DFT results

Compound, Case, Theory, Remark, Result
RhCl(CO)(a) → RhCl(a) + CO(a) on chlorine-precovered rhodium (111) at 3.0 Cl nm⁻², 1.01 nm² cell, harmonic transition-state theory on RPBE//rev-vdW-DF2, the saddle has no imaginary mode on a rigid slab, "log10 of the forward rate constant in s⁻¹ (200 °C) 3.7; log10 of the forward rate constant in s⁻¹ (300 °C) 5.2; log10 of the forward rate constant in s⁻¹ (400 °C) 6.3; log10 of the backward rate constant in s⁻¹ (300 °C, per site at unit coverages) 9.3"
SiH2I2 adsorbed on α-quartz SiO2(0001) with 9.7 geminal silanols per nm², "coverage 0.70 per nm², intact", r2SCAN+rVV10, this method missed its lab check, adsorption energy (negative if bound) -0.46 eV
lone tungsten (W) atom on free-standing monolayer hexagonal BN with a single B vacancy whose 3 surrounding atoms are O-substituted, at the transition state for passing through, r2SCAN+rVV10, the top is a crossing of two electronic states, shortest W-N distance 2.30 Å; deformation energy of the sheet 8.20 eV
the gas-phase reaction In(vinyl)3 → InH(vinyl)2 + C2H2, -, transition-state theory on ωB97M(2)//PBE0-D3(BJ), not checked against measurements, log10 of the high-pressure rate constant in s⁻¹ (200 °C) -10.7; log10 of the high-pressure rate constant in s⁻¹ (300 °C) -6.2; log10 of the high-pressure rate constant in s⁻¹ (400 °C) -3.0
[Bi(C2H3O2)(H2O)6]2+ in water, "dodecahedral, singlet, ligand bound by 2 carboxyl O; ligand, in any protonation state: acetate", ωB97M-V/SMD//B3LYP-D4 with no outer waters, -, lowest Wiberg bond order from Bi to the ligand's carboxyl O 0.26; highest Wiberg bond order from Bi to the ligand's carboxyl O 0.32; lowest Wiberg bond order from Bi to water 0.17; highest Wiberg bond order from Bi to water 0.25
SiO2/GaN stack with interfaces on the polar GaN faces, O atom (bonded to 1 Si at 1.58 Å and 1 Ga at 1.81 Å with an angle of 133°; 2.9 Å from the defect's centre; 3.2 Å into the amorphous SiO2 from the interface at the N face (000-1) of GaN) at interstitial H (charge -1; 4.0 Å into the amorphous SiO2 from the interface at the N face (000-1) of GaN) in a stack, PBEsol ΔSCF on HSE06 geometries, atoms' shifts narrowly missed their lab check; one small model of the interface; atoms move off their sites, final-state (screening) part of the O 1s shift (relative to the mean line inside the amorphous SiO2 without the defect) -0.63 eV
the reaction CHC* + O* → C2* + OH* on Cu(111), -, harmonic transition-state theory on optB88-vdW//rev-vdW-DF2, the same calculation in rev-vdW-DF2 missed its lab check on barriers, "log10 of the forward rate constant in s⁻¹ (200 °C, per site at unit coverages) 4.9; log10 of the forward rate constant in s⁻¹ (300 °C, per site at unit coverages) 6.4; log10 of the forward rate constant in s⁻¹ (400 °C, per site at unit coverages) 7.4; log10 of the backward rate constant in s⁻¹ (300 °C, per site at unit coverages) 6.3"
aqueous cleavage of the Si-Si bond of Si(SiH3)(PH2)(OH)-SiH3 (a cluster model of silicon with phosphorus) by F⁻, "3 further explicit waters, etchant at 1 mol/L, an alternative to the lowest path found, associative path", DLPNO-CCSD(T)/CBS//B3LYP-D4 plus ωB97M-V/SMD solvation, this method missed its lab check, Gibbs energy barrier at 25 °C (largest rise from the reactants or any minimum reached first) 72.5 kJ/mol
bare (110) face of NiAl, "Si atom (bonded to 2 H, and to 2 Ni of the surface) of intact adsorbed SiH4, coverage 1.08 per nm²", r2SCAN ΔSCF on r2SCAN+rVV10 geometries, "its lab check passed, but had no case like this; partly dissociated, with a bond stretched by over 18%", "core-level Si 2p3/2 binding energy (from the Fermi level, calibrated to one measured line) 100.16 eV"
Hf2Si2O5N2 with an amorphous structure, "reaction Hf-O + H2O → Hf-OH + H-O of one molecule with one Hf-O bond, at one 2.02 Å bond picked for a low transition state, with the attacked Hf bonded to 3 O and 2 N, and the leaving O to 3 Hf at angles of 122° and 133° to the bond, with the molecule beside it, before it reacts", r2SCAN+rVV10, a learned potential made the glass; other bonds change too, distance from the attacked Hf to the leaving O 2.01 Å; distance from the attacked Hf to the molecule's O 2.48 Å; distance from the molecule's O to the transferred H 1.03 Å; distance from the leaving O to the transferred H 2.64 Å
single Cu atom on freestanding 1H-WSe2 monolayer with two adjacent Se vacancies in the top Se layer, -, r2SCAN+rVV10, this method missed its lab check, "binding energy (at its deepest site, against the free atom, positive if bound) 3.38 eV; energy relative to the free atom (at the transition state for passing through) -0.41 eV; energy relative to bulk Cu (at its deepest site) 0.76 eV; energy relative to bulk Cu (at the transition state for passing through) 3.73 eV; energy relative to an adatom on the pristine sheet (at its deepest site) -2.05 eV; energy relative to an adatom on the pristine sheet (at the transition state for passing through) 0.91 eV"
4-atom bismuth nucleus on the surface of monolayer WSe2, lowest flat-lying form, r2SCAN+rVV10, -, shortest Bi-Bi distance within the cluster 2.94 Å; shortest distance to a surface Se atom 3.74 Å; net Bader charge on the cluster 0.16 e; net Hirshfeld spin moment on the cluster 0.0 μB; adhesion energy against the free cluster frozen in this shape (positive if bound) 0.82 eV